First-principles data

## Sn5SiGe6 (#157), (0001) in-plane biaxial strain of +2%
PW91 results
mean in-plane stress σ_∥ (positive = tensile): 2.169 GPa

## Al2YLaO6 (#155), (10-10) in-plane biaxial strain of -3%
GGA-PBEsol results
mean in-plane stress σ_∥ (positive = tensile): -13.43 GPa

## SnGeSi10 (#8), -3.6% (010) biaxial strain, out-of-plane dimension fixed
GGA-PBE results
mean in-plane stress σ_∥ (positive = tensile): -8.345 GPa

## corundum-type Mg4Ta2O9 (P-3c1), +3% biaxial strain in the (11-20) plane, other dimensions held
r²SCAN results
mean in-plane stress σ_∥ (positive = tensile): 10.04 GPa

## Al2GaIn3Sb6 (#115), (001) in-plane biaxial strain of +2%
GGA-PBEsol results
mean in-plane stress σ_∥ (positive = tensile): 1.278 GPa

## Al8CuAg3 (#21), (001) in-plane biaxial strain of +0.8%
GGA-PBE results
mean in-plane stress σ_∥ (positive = tensile): 1.042 GPa

## Mg2GeSiO6 (Cc), +2.4% biaxial strain in the (010) plane, other dimensions held
rigid-ion Morse (force field) results
mean in-plane stress σ_∥ (positive = tensile): 4.937 GPa

## Ag2SiTeO6 (R3), +1.2% biaxial strain in the (0001) plane
LDA results
mean in-plane stress σ_∥ (positive = tensile): 3.440 GPa